Computed values

reaction Ru(CH2CHCHCH2)(PhEt)* → Ru(PhEt)* + CH2CHCHCH2* on Ru(0001), PhEt: ethylbenzene by optB88-vdW//rev-vdW-DF2 (remark: the same calculation in rev-vdW-DF2 missed its lab check; DFT didn't follow the whole path) => forward barrier E$_{a}$,fwd, referenced to the adsorbed reactant 0.60 eV, transition-state energy referenced to the vapor-phase reactant -2.66 eV